{"compound": "TaNF", "space_group": "Pmmn", "method": "r2SCAN+rVV10", "net magnetic moment [μB per atom]": 0.00}
{"compound": "Al2RhOs", "space_group": "Fm-3m, cubic", "method": "PBEsol", "resistivity at 300 K of a square wire 8 nm wide, with spin-orbit coupling [μΩ cm]": 15.0}
{"compound": "neodymium hafnate", "space_group": "Fd-3m, cubic", "system": "temperature: 300", "method": "r2SCAN", "lattice thermal conductivity in its best direction at 300 K by the Boltzmann equation in r2SCAN [W/(m K)]": 1.70, "mean lattice thermal conductivity with one isotope of each element at 300 K by the Boltzmann equation in r2SCAN [W/(m K)]": 1.71, "share of the heat-carrying phonons' scattering that is by four-phonon collisions at 300 K by the Boltzmann equation in r2SCAN [%]": 18, "free path beyond which half of the heat is carried at 300 K by the Boltzmann equation in r2SCAN [nm]": 10.6}
{"compound": "NiAlSi", "space_group": "F-43m", "method": "r2SCAN", "formation energy [eV per atom]": -0.53}
{"compound": "BaMg2CoH7", "space_group": "P3m1", "method": "r2SCAN+rVV10", "largest atomic moment [μB]": 0.22, "magnetisation [T]": 0.04, "size of the spin polarisation at Fermi level [%]": 13, "lead of parallel spins over the best other order [meV per magnetic atom]": 17.2}
{"compound": "PbSr2Se3", "space_group": "Immm, orthorhombic", "method": "at 0 K, the Pockels tensor", "largest clamped Pockels coefficient r [pm/V]": 0.00, "largest clamped n³r over the permittivity along the field [pm/V]": 0.00, "clamped n³r in the best direction [pm/V]": 0.0}
{"compound": "Zr3Nb2Ge3B", "space_group": "P63/mcm", "method": "PBEsol, Reuss's bound at 300 K", "Reuss bulk modulus at 300 K by PBEsol [GPa]": 164.5}
{"compound": "Cd2BaLi2Ge2", "space_group": "R-3m, rhombohedral", "method": "r2SCAN", "formation energy [eV per atom]": -0.47}
{"compound": "WSrBa2O6", "space_group": "C2/m, monoclinic", "method": "r2SCAN", "electronic permittivity by r2SCAN": 4.10}
{"compound": "potassium trichlorostannate", "space_group": "R3c, rhombohedral", "method": "r2SCAN+rVV10", "density [g/cm³]": 2.87, "energy above competing phases [meV/atom]": 26, "cohesive energy [eV/atom]": 3.31}
{"compound": "BeSnP2O8", "space_group": "P-4, tetragonal", "method": "HSE06", "calculated band gap [eV]": 5.01}
{"compound": "1T-NbTe2", "space_group": "P-3m1", "method": "r2SCAN", "spin polarisation of the current, negative for the minority spin [%]": 0.0, "lowest plasma frequency of any direction [eV]": 2.71, "highest plasma frequency of any direction [eV]": 4.24, "resistivity times mean free path [10⁻¹⁶ Ω m²]": 16.5, "resistivity times mean free path, along the best axis [10⁻¹⁶ Ω m²]": 13.5, "resistivity times mean free path, along the worst axis [10⁻¹⁶ Ω m²]": 29.3}
{"compound": "Cd2PCl", "space_group": "I-42d, tetragonal", "method": "r2SCAN+rVV10", "net magnetic moment [μB per atom]": 0.00}
{"compound": "ScRbCl2F2", "space_group": "P4/mmm, tetragonal", "system": "temperature: 300", "method": "Boltzmann equation in PET-MAD, on a structure that the potential relaxed and DFT didn't", "share of the lattice thermal conductivity that is tunnelling between modes at 300 K by the Boltzmann equation in a learned potential [%]": 10, "share of the heat-carrying phonons' scattering that is by four-phonon collisions at 300 K by the Boltzmann equation in a learned potential [%]": 15, "free path beyond which half of the heat is carried at 300 K by the Boltzmann equation in a learned potential [nm]": 3.3}
{"compound": "TaHg4Cl6", "space_group": "C2/m, monoclinic", "method": "r2SCAN+rVV10", "width of the clear window above the lowest plasmon [eV]": 0.00, "width of the hyperbolic range of photon energy [eV]": 2.08, "chroma C*": 39, "lightness L*": 73, "redness a*": 1, "yellowness b*": 39}
{"compound": "half-Heusler CoZrSb", "space_group": "F-43m, cubic", "method": "r2SCAN, at 300 K with vibrations", "volume at 300 K with vibrations by r2SCAN [Å³ per atom]": 18.75}
{"compound": "MoO3H", "space_group": "P1, triclinic", "method": "r2SCAN+rVV10", "remark": "without LO-TO splitting", "highest zone-center phonon frequency [cm⁻¹]": 3022}
{"compound": "Pb2TeI2", "space_group": "P3m1", "system": "carriers: electrons", "method": "a thermal average over PBEsol's bands (fitted to HSE06's, with spin-orbit coupling)", "electrons' conductivity mass on HSE06's bands [mₑ]": 0.165}
{"compound": "Ir3CeAs", "space_group": "P4mm, tetragonal", "method": "PBE", "density [g/cm³]": 14.37, "energy above competing phases [meV/atom]": 30, "cohesive energy [eV/atom]": 6.46, "states at Fermi level [per eV per atom]": 0.71}
{"compound": "LiMgIr", "space_group": "P63/mmc", "system": "wavelength: 633, thickness: 10", "method": "PBEsol", "mean absorption of a small sphere in water from 400 to 700 nm [μm² per μm³]": 19.3, "mean absorption of a small sphere in water from 700 to 1350 nm [μm² per μm³]": 5.0, "mean ε2 of the transitions between bands from 800 to 2500 nm": 22.6}
{"compound": "SnSr3S", "space_group": "Pnma, orthorhombic", "method": "r2SCAN+rVV10", "volume [Å³ per atom]": 35.1}
{"compound": "Be2NaKF6", "space_group": "P1, triclinic", "method": "r2SCAN+rVV10", "density [g/cm³]": 2.47, "cohesive energy [eV/atom]": 4.86}
{"compound": "V2Rb4O7", "space_group": "P-3m1, trigonal", "method": "G0W0 from r2SCAN (with r2SCAN's spin-orbit coupling added)", "calculated least direct gap by G0W0 with spin-orbit coupling [eV]": 6.18, "calculated excess of the least direct gap over the band gap by G0W0 with spin-orbit coupling [eV]": 0.00}
{"compound": "lead aluminate", "space_group": "Ama2, orthorhombic", "method": "HSE06 with spin-orbit coupling", "share of the conduction edge's spins on one axis in HSE06 [%]": 100, "spin splitting at the conduction edge in HSE06 [meV]": 124, "band gap with spin-orbit coupling in HSE06 [eV]": 4.58, "spin splitting at the valence edge in HSE06 [meV]": 1, "Rashba coefficient of the conduction edge in HSE06 [eV Å]": 0.75, "overall share of the conduction edge's spins on one axis in HSE06 [%]": 100}
{"compound": "CuZrSi", "space_group": "P63/mmc, hexagonal", "method": "r2SCAN", "formation energy [eV per atom]": -0.67}
{"compound": "CsKSn2P2", "space_group": "P63/mmc", "method": "HSE06", "calculated least direct gap [eV]": 0.99}
{"compound": "In2CuLiS4", "space_group": "I-4, tetragonal", "method": "HSE06", "volume [Å³ per atom]": 22.1}
{"compound": "CdSrAsH", "space_group": "P4/nmm, tetragonal", "method": "HSE06", "calculated least direct gap [eV]": 1.76}
{"compound": "LN-type zinc metastannate", "method": "HSE06", "calculated band gap [eV]": 3.19, "observed": "band gap = 3.4 eV"}
{"compound": "germanium monotelluride", "space_group": "Pnma, orthorhombic", "method": "r2SCAN+rVV10", "net magnetic moment [μB per atom]": 0.00}
{"compound": "perovskite holmium scandate", "system": "(100) facet", "method": "r2SCAN", "surface energy [J/m²]": 1.53}
{"compound": "YGeSbO6", "space_group": "P312, trigonal", "method": "HSE06", "calculated least direct gap [eV]": 5.86, "density [g/cm³]": 5.79, "energy above competing phases [meV/atom]": -23}